Crystal & Symmetry & Functional & Remark & Formation energy from the elements [eV per atom] \\
\hline
ThPb & I41/amd & DFT (PBEsol) & - & -0.3 \\
orthorhombic Mo$_{2}$WTaAs$_{4}$ & Pmm2, orthorhombic & DFT (PBE) & - & -0.2 \\
rhombohedral Nb$_{2}$Hf$_{3}$C$_{5}$ & R$\bar{3}$m, rhombohedral & DFT (PBE) & doubtful: it includes the strain energy of another functional's geometry & -0.9 \\
Y4Bi2NbSbO14 & C2/m & DFT-LDA & doubtful: it includes the strain energy of another functional's geometry & -2.9 \\
hexagonal WNbS$_{4}$ & P$\bar{6}$m2, hexagonal & rev-vdW-DF2 & - & -1.1 \\
monoclinic SnGe$_{3}$Se$_{3}$Te & Pm, monoclinic & DFT-LDA & doubtful: it includes the strain energy of another functional's geometry & -0.2 \\
tetragonal strontium aluminum niobate & P4/mmm, tetragonal & DFT (PBEsol) & - & -3.0 \\
hexagonal NbTiN$_{2}$ & P$\bar{6}$m2, hexagonal & DFT (PBEsol) & - & -1.6 \\
monoclinic FeTiTe$_{4}$ & P2/m, monoclinic & SevenNet-0 (machine-learned potential) & doubtful: it includes the strain energy of another functional's geometry & -0.4 \\
cubic Ca$_{2}$SbPO$_{6}$ & Fm$\bar{3}$m, cubic & SevenNet-0 (machine-learned potential) & - & -2.0 \\
Nb2CSi & R-3m & DFT (PBE) & - & -0.5 \\
GeTi2O6 & C222 & MACE-MPA-0 (machine-learned potential) & - & -2.7 \\